Computed values

Calculations on Si3C (P63mc) with rev-vdW-DF2 yield a formation energy of 0.29 eV/atom.
Calculations on GaB2P3 (P3m1) with GGA-PBEsol yield a formation energy of -0.20 eV/atom.
Calculations on Cd₂GeSiP₄ (I4̄) with DFT-LDA (remark: doubtful: it includes the strain energy of another functional's geometry) yield a formation energy of -0.14 eV/atom.
With HSE06 hybrid DFT, we obtain for Mg5ZnS2Te4 (P3m1) a formation energy of -1.09 eV/atom.
With rSCAN, we obtain for Ti₂SiN (R3m) a formation energy of -1.32 eV/atom.
With rev-vdW-DF2, we obtain for tetragonal CsAgCl₂ a formation energy of -1.38 eV/atom.
Calculations on In4AlAs5 (R3m) with r2SCAN+rVV10+SOC yield a formation energy of -0.39 eV/atom.
Calculations on HgSnBiP (I212121) with r2SCAN meta-GGA yield a formation energy of 0.11 eV/atom.
With HSE06 hybrid DFT, we obtain for ScNiSn (F4̄3m) a formation energy of -0.68 eV/atom.
With r2SCAN+rVV10, we obtain for InGa₃PSb₃ (Pmm2) (remark: doubtful: it includes the strain energy of another functional's geometry) a formation energy of -0.19 eV/atom.
Calculations on lithium tetrabromozincate (P4̄2m) with PET-OMAD-S+D3(BJ) (machine-learned potential) yield a formation energy of -1.44 eV/atom.
With WC, we obtain for Y₃Lu₃WO₁₂ (R3) (remark: doubtful: it includes the strain energy of another functional's geometry) a formation energy of -3.51 eV/atom.